Simulation summary

crystal  space group  case  functional  median free path ℓ of the phonons that carry heat [nm]  v$_{median}$ of heat-carrying phonons [km/s]  τ$_{median}$ of heat-conducting phonons [ps]
La3MgAlSe7  P63  at 300 K  r²SCAN+rVV10  39  2.1  15